{"compound": "wurtzite AlN", "space_group": "P63mc", "system": "O on N's site next to Ti on Al's site, charge -1, C1 symmetry", "method": "HSE06 at r²SCAN's lattice", "interatomic distance d_O–Al from the defect O, averaged over 2 adjacent Al atoms [angstrom]": 1.823}